When WFePt6 (P4/mmm) is calculated with vdW-DF-cx (remark: doubtful: it includes the strain energy of another functional's geometry), the E_form is -0.2 eV per atom.
We ran mBEEF on Pt2Ag3 (I4/mmm) and found that its E_form is 0.1 eV per atom.
When Ag2ScTlS4 (I-4) is calculated with PET-OMat-S (machine-learned potential), the E_form is -0.6 eV per atom.
We ran TM on C4H12CuN2O6 (C2/c) (remark: doubtful: it includes the strain energy of another functional's geometry) and found that its E_form is -0.6 eV per atom.
We ran mBEEF on Hf4MoN3 (P63/mmc) and found that its E_form is -1.3 eV per atom.
When Ba2ZnAsSb (Cmc2_1) is calculated with r²SCAN-L (remark: doubtful: it includes the strain energy of another functional's geometry), the E_form is -1.1 eV per atom.
We ran SCAN on SnTiBr6 (C2/m) (remark: doubtful: it includes the strain energy of another functional's geometry) and found that its E_form is -1.2 eV per atom.
When 1T-HfSe2 is calculated with DFT (LDA), the E_form is -1.4 eV per atom.
When Mn6Al5Ge (Cmmm) is calculated with DFT-PBEsol, the E_form is -0.2 eV per atom.
When Al5GaSb5As (P1) is calculated with DFT-PBEsol, the E_form is -0.2 eV per atom.
When PbSb2O6 (P-31m) is calculated with MACE-MPA-0 (machine-learned potential), the E_form is -1.6 eV per atom.
When CsO4Cl (P4_2/nmc) is calculated with MACE-MPA-0 (machine-learned potential), the E_form is -0.8 eV per atom. Experiment gives CsO4Cl (H0_2, Pnma) a formation enthalpy of -434.4 kJ/mol, or -0.7504 eV/atom (298.15 K).
When ZrSnSSe3 (Cm) is calculated with r²SCAN+D3(BJ)-ATM, the E_form is -1.0 eV per atom.
When HfNi7 (P-6m2) is calculated with rVV10 (remark: doubtful: it includes the strain energy of another functional's geometry), the E_form is -0.2 eV per atom.
When ordered Zr0.8Ti0.2N (C2/m) is calculated with DFT-PBEsol, the E_form is -1.5 eV per atom.
We ran PET-OMat-S (machine-learned potential) on ordered In0.5Ga0.5Se (Imma) and found that its E_form is -0.4 eV per atom.
When CAl4Cl6O (R3m) is calculated with SevenNet-0+D3(BJ) (machine-learned potential), the E_form is -0.9 eV per atom.
We ran r²SCAN+D3(BJ) on Cs2AuSb (Cmcm) and found that its E_form is -0.6 eV per atom.
We ran DFT-PBEsol on BeZnSe2 (Pmc2_1) and found that its E_form is -0.7 eV per atom.
We ran mBEEF on MgTiCl6 (P-3) (remark: doubtful: it includes the strain energy of another functional's geometry) and found that its E_form is -1.9 eV per atom.
We ran AM05 on AuCu3-type PuPt3 (remark: doubtful) and found that its E_form is -0.7 eV per atom. Measurements on it find a formation enthalpy of -219 kJ/mol, or -0.568 eV/atom (298 K, Knudsen effusion mass spectrometry).
We ran RPA@r²SCAN on LaPdPb (P-6m2) and found that its E_form is -0.8 eV per atom.
When C14H12Ag2F6N4O4 (P-1) is calculated with DFT (LDA) (remark: doubtful: it includes the strain energy of another functional's geometry), the E_form is -0.6 eV per atom.
We ran rev-vdW-DF2 on SrInN (P4/nmm) and found that its E_form is -0.6 eV per atom.
We ran DFT-PBEsol on InCoS2 (P6_3/mmc) and found that its E_form is -0.4 eV per atom.
When In2AlSb3 (Cm) is calculated with DFT (LDA) (remark: doubtful: it includes the strain energy of another functional's geometry), the E_form is -0.1 eV per atom.
When LaInSe2 (R3m) is calculated with RPA@r²SCAN, the E_form is -1.4 eV per atom.
When LaZrCo2Ge2 (P-3m1) is calculated with DFT-HSE06 (remark: doubtful: it includes the strain energy of another functional's geometry), the E_form is -0.5 eV per atom.
We ran DFT-r2SCAN on CrVO4 (Cmmm) and found that its E_form is -2.4 eV per atom.
When Cs2AgCuTe2 (P-6m2) is calculated with AM05, the E_form is -0.6 eV per atom.
When In3AlP3As (Amm2) is calculated with DFT-r2SCAN, the E_form is -0.4 eV per atom.
When Mo2Se3Te (P-1) (P-1 order with 41% unlike pairs) is calculated with HSE06+D3(BJ) (remark: doubtful: it includes the strain energy of another functional's geometry), the E_form is -0.5 eV per atom.